Calculated properties

* amorphous mixed oxide of indium, gallium and zinc in the atomic proportions 1:2:1, Zn atom (neighbours O at 1.89, 1.89 and 1.91 Å; H at 1.86 Å; nearest metal Zn at 3.04 Å; 1.86 Å from the defect) at an O vacancy holding two H (charge +1; as H2; the missing O was bonded to 2 In, 1 Ga and 1 Zn; nearest metals Zn at 2.3 Å, In at 2.3 Å, In at 2.5 Å, Ga at 2.5 Å and In at 3.3 Å): r2SCAN meta-GGA (remark: not checked against measurements; a learned potential made the glass; the isotropic part lacks core polarization; this form is never the stable one in HSE06) zinc-67 isotropic hyperfine constant 60.3 MHz, ⁶⁷Zn hyperfine principal value (smallest in magnitude) 52.7 MHz, ⁶⁷Zn hyperfine coupling A_yy (intermediate-magnitude principal value) 54.5 MHz, ⁶⁷Zn hyperfine principal value (largest in magnitude) 73.6 MHz
* amorphous Ga-Zn oxide (Ga:Zn = 1:1), Zn atom (neighbours O at 1.91, 1.96, 1.99 and 2.17 Å; nearest metal Ga at 2.85 Å; 4.55 Å from the defect) at an O vacancy (charge +1; the missing O was bonded to 2 Ga and 1 Zn; nearest metals Ga at 1.8 Å, Zn at 2.5 Å, Ga at 2.7 Å, Zn at 3.6 Å and Ga at 3.7 Å): HSE06 on r2SCAN geometries (remark: not checked against measurements; a learned potential made the glass; the isotropic part lacks core polarization; this form is never the stable one in HSE06) zinc-67 isotropic hyperfine constant 10.4 MHz, ⁶⁷Zn hyperfine principal value (smallest in magnitude) 9.9 MHz, ⁶⁷Zn hyperfine coupling A_yy (intermediate-magnitude principal value) 10.0 MHz, ⁶⁷Zn hyperfine principal value (largest in magnitude) 11.2 MHz
* amorphous Ga-Zn oxide (Ga:Zn = 1:5), Zn atom (neighbours O at 1.90, 1.98, 1.99 and 2.09 Å; nearest metal Zn at 2.66 Å; 2.4 Å from the defect) at interstitial H (charge 0; as H on metal; nearest metals Zn at 1.7 Å, Zn at 1.8 Å, Zn at 2.4 Å, Zn at 2.7 Å and Zn at 3.4 Å): LAK on r2SCAN geometries (remark: a learned potential made the glass; the structure isn't a minimum in HSE06; the isotropic part lacks core polarization; this form is never the stable one in HSE06) zinc-67 isotropic hyperfine constant -15.7 MHz, ⁶⁷Zn hyperfine principal value (smallest in magnitude) -15.2 MHz, ⁶⁷Zn hyperfine coupling A_yy (intermediate-magnitude principal value) -15.8 MHz, ⁶⁷Zn hyperfine principal value (largest in magnitude) -16.0 MHz
* low-density a-InGaZnO4 model with ρ = 4.75 g·cm⁻³, Zn atom (neighbours O at 1.91, 1.92 and 2.08 Å; nearest metal Ga at 2.82 Å; 1.88 Å from the defect) at an O vacancy (charge +1; the missing O was bonded to 1 In, 1 Ga and 1 Zn; nearest metals In at 1.7 Å, Zn at 1.9 Å, Ga at 2.7 Å, Zn at 2.9 Å and Zn at 3.6 Å): r2SCAN meta-GGA (remark: not checked against measurements; a learned potential made the glass; the isotropic part lacks core polarization; this form is never the stable one in HSE06) zinc-67 isotropic hyperfine constant 221 MHz, ⁶⁷Zn hyperfine principal value (smallest in magnitude) 211 MHz, ⁶⁷Zn hyperfine coupling A_yy (intermediate-magnitude principal value) 214 MHz, ⁶⁷Zn hyperfine principal value (largest in magnitude) 240 MHz
* amorphous mixed oxide of indium, gallium and zinc in the atomic proportions 5:1:6, metal with the most spin at an O vacancy (charge +1): r2SCAN meta-GGA (remark: not checked against measurements; a learned potential made the glass; the isotropic part lacks core polarization; such forms are almost never the stable ones; most sites may ionize in a larger cell) isotropic ⁶⁷Zn hyperfine coupling (mean over 4 sites where that is Zn) 192 MHz, isotropic ⁶⁷Zn hyperfine coupling (lowest of 4 sites where that is Zn) 145 MHz, isotropic ⁶⁷Zn hyperfine coupling (highest of 4 sites where that is Zn) 257 MHz, scatter (1σ) of the isotropic ⁶⁷Zn hyperfine coupling (over 4 sites where that is Zn) 52 MHz
* amorphous mixed oxide of indium, gallium and zinc in the atomic proportions 1:1:4, Zn atom (neighbours O at 1.90, 1.94 and 2.07 Å; nearest metal Zn at 2.76 Å; 1.7 Å from the defect) at an O vacancy (charge +1; the missing O was bonded to 1 In and 3 Zn; nearest metals Zn at 1.7 Å, Zn at 1.7 Å, Zn at 1.9 Å, In at 2.4 Å and Ga at 3.6 Å): HSE06 on r2SCAN geometries (remark: not checked against measurements; a learned potential made the glass; the isotropic part lacks core polarization; this form is never the stable one in HSE06) zinc-67 isotropic hyperfine constant 69.0 MHz, ⁶⁷Zn hyperfine principal value (smallest in magnitude) 58.7 MHz, ⁶⁷Zn hyperfine coupling A_yy (intermediate-magnitude principal value) 65.3 MHz, ⁶⁷Zn hyperfine principal value (largest in magnitude) 82.9 MHz
* amorphous Ga-Zn mixed oxide with a molar Ga-to-Zn ratio of 1:2, Zn atom (neighbours O at 1.93, 1.94, 2.00 and 2.29 Å; nearest metal Zn at 2.91 Å; 1.99 Å from the defect) at an O vacancy (charge +1; the missing O was bonded to 1 Ga and 3 Zn; nearest metals Ga at 1.6 Å, Zn at 2.0 Å, Zn at 2.2 Å, Zn at 2.3 Å and Zn at 3.2 Å): r2SCAN meta-GGA (remark: not checked against measurements; a learned potential made the glass; the isotropic part lacks core polarization; this form is never the stable one in HSE06) zinc-67 isotropic hyperfine constant 24.3 MHz, ⁶⁷Zn hyperfine principal value (smallest in magnitude) 20.3 MHz, ⁶⁷Zn hyperfine coupling A_yy (intermediate-magnitude principal value) 21.7 MHz, ⁶⁷Zn hyperfine principal value (largest in magnitude) 30.8 MHz
* amorphous mixed oxide of indium, gallium and zinc in the atomic proportions 1:3:6, Zn atom (neighbours O at 1.94, 2.00, 2.11, 2.28 and 2.41 Å; nearest metal Ga at 2.93 Å; 4.37 Å from the defect) at an O vacancy (charge +1; the missing O was bonded to 2 Ga and 1 Zn; nearest metals Ga at 1.8 Å, Zn at 2.2 Å, Ga at 2.3 Å, Zn at 3.1 Å and Ga at 3.1 Å): LAK on r2SCAN geometries (remark: not checked against measurements; a learned potential made the glass; it may ionize in a larger cell; the isotropic part lacks core polarization; this form is never the stable one in HSE06) zinc-67 isotropic hyperfine constant 16.1 MHz, ⁶⁷Zn hyperfine principal value (smallest in magnitude) 15.8 MHz, ⁶⁷Zn hyperfine coupling A_yy (intermediate-magnitude principal value) 16.2 MHz, ⁶⁷Zn hyperfine principal value (largest in magnitude) 16.4 MHz